DFT results

GeSi3O8 [Cmmm], neutral Si vacancy (site 1 of 2), 24-atom cell, from the pure elements
functional: optB86b-vdW
remark: doubtful: it includes the strain energy of another functional's geometry
formation energy: 13.9 eV

Hf2Si2PI [P4mm], neutral Hf vacancy (next to 4 P and 4 Si), 24-atom cell, from the pure elements
functional: r²SCAN
remark: doubtful: it includes the strain energy of another functional's geometry
formation energy: 5.6 eV

rhombohedral Zn₃CS [R32, #155], neutral carbon interstitial (Cᵢ), 30-atom cell, from the pure elements
functional: PET-OMat-S (machine-learned potential)
formation energy: 1.9 eV

TiSiO4 [I-4m2], neutral Ti interstitial, under -1.5% of biaxial strain in the (001) plane (on the ordered crystal's own axes), 24-atom cell, from the pure elements
functional: PET-OMat-S (machine-learned potential)
formation energy: 2.8 eV

trigonal Mg₂PCl [P3m1, #156], neutral chlorine vacancy (VCl), 36-atom cell, from the pure elements
functional: LAK
remark: doubtful: it includes the strain energy of another functional's geometry
formation energy: 4.7 eV

cubic ordered Mg₂Sn₀.₅Si₀.₅O₄ [F-43m, #216], neutral magnesium vacancy (VMg), 28-atom cell, from the pure elements
functional: revTPSS
remark: doubtful: it includes the strain energy of another functional's geometry
formation energy: 8.7 eV

Ta4NbC5 [C2/m], neutral H interstitial, 30-atom cell, from the pure elements
functional: GGA-PBE
remark: doubtful: it includes the strain energy of another functional's geometry
formation energy: 2.0 eV

rhombohedral SnCdSeTe [R3m, #160], neutral selenium vacancy (VSe), 28-atom cell, from the pure elements
functional: GGA-PBEsol
formation energy: 2.0 eV

trigonal HfTh₃Pd₁₂ [P-3m1, #164], neutral thorium vacancy (VTh) (site 1 of 2), 32-atom cell, from the pure elements
functional: r²SCAN
formation energy: 4.6 eV

trigonal ordered W₀.₇₅Mo₀.₂₅S₁.₂₅Se₀.₇₅ [P3m1, #156], neutral interstitial copper atom (Cuᵢ), 36-atom cell, from the pure elements
functional: MACE-MPA-0+D3(BJ) (machine-learned potential)
formation energy: 0.6 eV

tetragonal ordered Hf₀.₅Zr₀.₂₅Ti₀.₂₅O₂ [I-42m, #121], neutral oxygen vacancy (VO) (4-fold site), 24-atom cell, from the pure elements
functional: MACE-MPA-0+D3(BJ) (machine-learned potential)
formation energy: 5.4 eV

IrCu5Al6 [Pmmm], neutral Cu vacancy (next to 8 Al, 5 Cu and 1 Ir), 24-atom cell, from the pure elements
functional: GGA-PBEsol
formation energy: 0.2 eV

W2MoCrN4 [P3m1], neutral Cr-on-Mo antisite, 32-atom cell, from the pure elements
functional: LAK
remark: doubtful: it includes the strain energy of another functional's geometry
formation energy: -2.2 eV

ScAl2N3 [Immm], neutral Sc-on-Al antisite, 30-atom cell, from the pure elements
functional: GGA-PBEsol
formation energy: -1.1 eV

monoclinic ordered Ga₀.₅Al₁.₅BN₃ [Cm, #8], neutral gallium-on-boron antisite (GaB) (site 1 of 2), 36-atom cell, from the pure elements
functional: PET-OMat-S+D3(BJ) (machine-learned potential)
formation energy: 0.8 eV

orthorhombic ZrSSe [Imma, #74], neutral selenium vacancy (VSe), 24-atom cell, from the pure elements
functional: r²SCAN
formation energy: 3.1 eV

Nb2CN [R-3m], neutral N vacancy, 28-atom cell, from the pure elements
functional: GGA-PBEsol
remark: doubtful: it includes the strain energy of another functional's geometry
formation energy: 1.9 eV

cubic perovskite LiBaF₃, neutral fluorine interstitial (Fᵢ), 40-atom cell, from the pure elements
functional: AM05
remark: doubtful: it includes the strain energy of another functional's geometry
formation energy: 1.3 eV

AlB2-type ZrB₂, neutral zirconium vacancy (VZr), 24-atom cell, B-rich
functional: GGA-PBE
formation energy: 2.7 eV

rhombohedral InS [R3m, #160], neutral sulfur vacancy (VS) (site 1 of 2), 28-atom cell, S-rich
functional: LDA
remark: doubtful: it includes the strain energy of another functional's geometry
formation energy: 2.6 eV

monoclinic Ba₂LaNbO₆ [C2/m, #12], neutral oxygen interstitial (Oᵢ), 30-atom cell, from the pure elements
functional: WC
remark: doubtful: it includes the strain energy of another functional's geometry
formation energy: 0.1 eV

tetragonal Mg₂CdPI₂Cl [P4/mmm, #123], neutral phosphorus-on-iodine antisite (PI), 28-atom cell, from the pure elements
functional: GGA-PBE
formation energy: 2.3 eV

monoclinic Hf₂ZrGeO₈ [P2/m, #10], neutral interstitial lithium atom (Liᵢ), 24-atom cell, from the pure elements
functional: r²SCAN
formation energy: -0.4 eV

rutile-type IrO₂, neutral oxygen vacancy (VO), 24-atom cell, O-rich
functional: GGA-PBE
formation energy: 3.3 eV